Computed values

With r2SCAN ΔSCF on r2SCAN+rVV10 geometries, we obtain for an In atom (bonded to 3 Cl, and to 2 O of the surface) of intact adsorbed InCl3 on amorphous InGaZnO4 with 6.9 OH per nm² (coverage 0.86 per nm²) (remark: not checked against measurements; one small patch, and a learned potential made the glass; the surface is metastable, as it has a lower form; partly dissociated, with a bond stretched by over 18%; a bond of the surface opens) an In 3d5/2 core-level shift with respect to In bound to 3 Cl atoms in gaseous InCl₃ of -2.98 eV, an initial-state contribution to the In 3d5/2 core-level shift relative to In bonded to 3 Cl in gas-phase InCl₃ of -1.81 eV and a final-state relaxation contribution to the In 3d5/2 chemical shift from indium bonded to 3 chlorine atoms in the free InCl₃ molecule of -1.17 eV.
Calculations on bis(ethylcyclopentadienyl)ruthenium adsorbed on a full inhibitor layer of 1,2,4-triazole (bound by triazole + OH* → C2H2N3* + H2O; 3.4 per nm²) on amorphous SiO₂ surface bearing 4.1 OH groups per nm² (cell footprint 1.45 nm², gas pressure set to 10 Pa) with transition-state theory on r2SCAN+rVV10 (remark: not checked against measurements; one patch of a glass that a learned potential made; the slab has a lower form; with estimated vibrations) yield a log10 of the equilibrium fractional coverage by the intact molecule at 250 °C, ignoring reactions of -7.6.